DFT results

Crystal; Symmetry; Functional; Remark; Formation energy [eV per atom]
tetragonal FeMn2Pt; P4/mmm; PET-OMat-S (machine-learned potential); -; -0.1
cubic Cu4ScZn; F-43m; r²SCAN; -; -0.2
tetragonal ordered Cs0.5Rb0.5CaAs; P4mm; MACE-MPA-0 (machine-learned potential); -; -0.9
hexagonal Al2GaPtSr2; P-6m2; HSE06; doubtful: it includes the strain energy of another functional's geometry; -0.6
monoclinic CaO5TeZn; C2/c; HSE06; -; -1.8
tetragonal Al2As4SnZn; I-42m; r²SCAN; -; -0.4
tetragonal ordered CdSe0.8Te0.2; I4/m; optB88-vdW; -; -0.5
tetragonal GeHfTe; P4/nmm; AM05; -; -0.7